AM05 run on MgRhNi2C (space group P4/mmm, no. 123), lattice parameters set to MgCoNi2C values finished: net moment = 0.00 μB per atom
DFT-PBEsol run on LaMoO4 (space group C2/c, no. 15) finished: net moment = 0.16 μB per atom
DFT-r2SCAN run on FrRhF6 (space group R-3) finished: net moment = 0.25 μB per atom
DFT-PBEsol run on NiAl7 (space group Fm-3m, no. 225), lattice parameters set to TiAl7 values finished: net moment = 0.00 μB per atom